Computed values

Formula & System & Theory & Remark & Gibbs energy of the product complex relative to the separated reactants (25 °C) [kJ/mol] \\
\hline
aqueous-phase hydrolysis of the Si-O linkage by water in the Si(OH)F₂-OSiH₃ cluster representing SiO₂ & A-type (associative) path, +1 explicit H2O, neat water & r2SCAN-D4/SMD//B3LYP-D4 & this method missed its lab check & 13.2 \\
SiF₃-NHSiH₃ + H₃O⁺ acid hydrolysis reaction in water (Si–N cleavage, silicon nitride cluster model) & cluster-continuum, 1 added explicit waters, etchant at 1 M, addition–elimination via an adduct & PBE0-D3(BJ)/SMD//B3LYP-D4 & this method missed its lab check; with so few waters the separated reactants lie too high, so the etchant seems too reactive & -44.4 \\
the aqueous cleavage of the Si-N bond of Si(CH3)(NH2)2-NHSiH3 (a cluster model of SiCN) by HF2⁻ with NH4⁺ & 3 further explicit waters, etchant at 1 mol/L, its parts already together, associative path & LC-ωPBE-D3(BJ)/SMD//B3LYP-D4 & this method missed its lab check & -40.5 \\
Sn–O bond cleavage in Sn(OH)₃-OSn(OH)₃ (a cluster model of SnO₂) by HF₂⁻ in aqueous solution & microsolvated by 3 extra waters, 1 mol/L etchant, metal binds the entering ligand first & r2SCAN-D4/SMD//B3LYP-D4 & this method missed its lab check; includes the metal's uptake of water; the metal may hold too few waters; forms with a further bridge, which can be much lower, were left out & -147.6 \\
Si–O bond cleavage in Si(OSiH₃)₂(OH)-OH (a cluster model of SiO₂) by H₂PO₄⁻ in aqueous solution & 1 M etchant, 3 more waters treated explicitly, associative channel & ωB97M-V/SMD//B3LYP-D4 & this method missed its lab check & 6.9 \\
Sc–N bond cleavage in Sc(OH)₂(H₂O)-NHSc(OH)₂(H₂O) (a cluster model of ScN) by OH⁻ in aqueous solution & extra explicit H2O: 3, etchant: 1 mol/L, reaction type: hydrolysis & PBE0-D3(BJ)/SMD//B3LYP-D4 & this method missed its lab check; includes the metal's uptake of water; the metal may hold too few waters; forms with a further bridge, which can be much lower, were left out & -124.6 \\
Si–O bond cleavage in Si(OH)F₂-OSiH₃ (a cluster model of SiO₂) by H₃PO₄ together with H₃O⁺ in aqueous solution & associative route in 1 M pre-associated etchant with 3 extra explicit solvent waters & PBE0-D3(BJ)/SMD//B3LYP-D4 & this method missed its lab check & 39.0 \\
aqueous Si-O scission with H₃PO₄ as the etching species (Si(OSiH₃)₂(OCH₃)-OSiH₃ cluster for SiO₂) & 1 M etchant, 3 more waters treated explicitly, associative channel & ωB97M-V/C-PCM//B3LYP-D4 & this method missed its lab check & 25.5 \\